First-principles data

[GGA-PBEsol] Na3Sr3P2Sb [P-62m]: cell volume per atom = 26.7 A^3/atom
[r²SCAN] ScAu2Sb [I4/mmm]: E_form = -0.54 eV per atom